First-principles data

| crystal | case | theory | mean length of its O-Ru bonds to the surface (before the kick) [Å] | Bader partial charge on the recoil oxygen atom before it is kicked [e] | mean Bader charge ⟨q_Ru⟩ of its bonding partners before the recoil [e] |
|---|---|---|---|---|---|
| clean Ru(0001) + 4.0 O/nm² | recoil ejection of O from the surface, O recoil perpendicular to and away from the surface, outermost site, 3 O–Ru surface bonds, cell area 0.76 nm², 0 K | DFT-r2SCAN | 2.01 | -0.87 | 0.23 |